r2SCAN+rVV10 run on Au_6 cluster on α-cristobalite SiO2(101) with 4.9 single silanols per nm², most favorable stacked or standing-up configuration finished: shortest Au-Au distance within the cluster = 2.58 Å, shortest distance to a surface O atom = 2.36 Å, net Bader charge on the cluster = -0.03 e, net Hirshfeld spin moment on the cluster = 0.0 μB, adhesion energy against the free cluster frozen in this shape (positive if bound) = 1.70 eV